Computed values

LAK run on Mg2Pb3S4Se in R-3m, (11-20) surface, 6.0 Å film finished: ionization energy = 4.81 eV
PBEsol run on hexagonal Ca2AgAuAs2 in P-6m2, #187, (11-20) slab, 4.4 Å thick film finished: ionization energy = 3.99 eV